Calculated properties

Calculations on Ti₂Si₃C₅ (R3m) with TPSS (remark: doubtful: it includes the strain energy of another functional's geometry) yield a formation energy of -0.24 eV/atom.
With PBE, we obtain for Zn₂InAl₃O₈ (Cm) (-4.5% biaxial (100) strain at constant perpendicular cell length) a mean distance to the nearest neighbour of 1.875 Å, a shortest distance from Al to its first shell of neighbours of 1.746 Å and a longest distance from Al to its first shell of neighbours of 1.977 Å.
With r²SCAN, we obtain for CoTeO₃F (P2₁/c) a largest spin moment on one atom of 3.050 μB.
Calculations on Fe9Ga2Ge (I4/mmm) with PET-OMat-S (machine-learned potential) yield a bulk modulus of 113 GPa.